{"compound": "α-cristobalite SiO2(101) slab bearing 4.9 single silanols (≡Si-OH) per square nanometer of surface", "system": "band of the antisymmetric deformation of CH3 bonded to Si (6 modes per cell) at the reacting site before the step O-SiMe3* + Si2Cl6 → O-Si(SiCl3)Cl2* + SiMe3Cl (earlier: SiMe3(NMe2) binds at O-H and loses NMe2 as HNMe2; SiCl3 = trichlorosilyl), 1.6 nm² cell", "method": "r2SCAN+rVV10", "remark": "not checked against measurements", "I_IR per cell (E ⊥ surface) [km/mol]": 9.5}
{"compound": "Si(100)-p(2×2) (clean, buckled dimers)", "system": "band of the C-H stretch of CH3 bonded to N (mixed with the antisymmetric C-H stretch of CH3 bonded to N; the higher in wavenumber of 2 such; one mode per cell) at the reacting site after the step HfCp(NMe2)3 → Hf(C5H5)(NMe2)2* + NMe2*, 1.2 nm² cell", "method": "DFT (PBEsol)", "remark": "not checked against measurements; the product may have lower forms", "I_IR per cell (E ⊥ surface) [km/mol]": 12}